Computed values

DD-r2SCANH run on Rb2SnH5F [I4mm, tetragonal], uniaxial ε_[100] = +2.25%, ε⊥ = 0 finished: calculated lowest direct bandgap = 4.766 eV, median photon energy of the optical transitions = 10.40 eV
r2SCAN+D3(BJ)-ATM+SOC run on BaF2 [P4/nmm], -1.5% uniaxial strain along [110] finished: calculated lowest direct bandgap = 6.988 eV; vs measured: unstrained BaF2 (fluorite, Fm-3m): smallest direct gap = 11.0 eV (single crystal, Γ15-Γ1 interband transition, above exciton peak, reflection spectra)
hybrid DFT (HSE06) run on alpha-Ta3Ge, constrained to the Ta3Si lattice finished: average DOS within approximately ±0.4 eV of the Fermi level = 0.464 states/eV per atom
hybrid DFT (HSE06) run on OsGa2 [Fddd, orthorhombic] finished: calculated lowest direct bandgap = 1.591 eV
DFT (r2SCAN) run on Hf5Ge3 [P63/mcm, hexagonal], P = 8 GPa finished: average DOS within approximately ±0.4 eV of the Fermi level = 0.429 states/eV per atom
rVV10 run on C7Br9N [Fdd2, orthorhombic] finished: harmonic mean of the directional hole effective masses = 4.029 m0
PBEsol+D3(BJ) run on CdGePBi [I212121, orthorhombic] (remark: doubtful: it includes the strain energy of another functional's geometry) finished: ΔEf = 0.17 eV per atom
DFT (r2SCAN) run on tetragonal TiRh, uniaxial [001] strain of -3% (remark: doubtful: the average over energy may be far from the value at the Fermi level itself, and can even change the other way) finished: average DOS within approximately ±0.2 eV of the Fermi level = 1.257 states/eV per atom